compound & case & theory & remark & segregation energy relative to a substitutional site in bulk Mo (negative = favorable segregation) [eV] \\
\hline
iron at the Σ5 (310)[001] symmetric tilt grain boundary in bcc molybdenum & on the most open Mo site of the GB, 1 solute/0.78 nm² & r2SCAN & this method missed its lab check & -0.01 \\